Simulation summary

DFT (r2SCAN) run on HgZnS2 (Pmc2_1, orthorhombic) finished: average Bader volume per Hg atom = 24.4 Å³, average Bader volume per Zn atom = 13.4 Å³, average Bader volume per S atom = 26.2 Å³
r2SCAN+rVV10 shifted to the HSE06 gap run on Na5InCl6 (C2/m, monoclinic) finished: n(0) = 1.74, high-frequency dielectric constant ε∞ = 3.04, refractive index at a wavelength of 589 nm = 1.79, optical birefringence (λ → ∞) = 0.003, 589 nm birefringence = 0.003, Abbe number = 22